With PBE+D3(BJ), we obtain for InSbSeTe2 (R3m) an a of 4.188 Å, a unit-cell parameter c of 28.61 Å, a theoretical density of 6.542 g/cm³, a ⟨d_NN⟩ of 2.928 Å and an average layer-to-layer distance of 9.538 Å.